First-principles data

At the r2SCAN level, Ru (ruthenium) (No. 225) (biaxial tension, εxx = εyy, σzz = 0, z ⊥ (110)) (remark: past the first instability in r2SCAN) shows a perpendicular strain ε⊥ at an in-plane biaxial strain of 15% of -7.2 % and a perpendicular strain ε⊥ at an in-plane biaxial strain of 16% of -8.2 %. At the r2SCAN+rVV10 level, a single P atom adsorbed on clean GaN(10-10) (remark: not checked against measurements) shows an energy change on adsorbing an isolated atom on the surface (negative if bound) of -2.875 eV. At the r2SCAN+rVV10 level, the band of the antisymmetric W-F stretch of F bonded to W (the higher in wavenumber of 2 such; 2 modes per cell) at the reacting site after the step O-WF5* + H2O → O-WF4(OH)* + HF (earlier: WF6 binds at O-H and loses F as HF) on a-InGaZnO4 (6.9 OH/nm²) (cell area 1.2 nm²) (remark: one small patch, and a learned potential made the glass; the product may have lower forms) shows a mean length of the bonds involved in the stretch of 1.911 Å and a Cartesian interatomic force constant along the bond of 17.2 eV/Å². At the RPBE level, an unsaturated Ge bond with Ge_2Si back-bonds near the SiO2/Si0.25Ge0.75(001) interface, Si0.25Ge0.75 being strain-free (0.5 Å into the Si0.25Ge0.75 from interface 2, total charge 0, reaction: Ge• + HF → Ge-F + H) (remark: one path at one site in one model; the released atom ends up bonded, not free; not checked against measurements) shows a forward activation energy of 1.12 eV, a reverse activation energy of 1.20 eV and a total-energy change from initial to final state of -0.07 eV.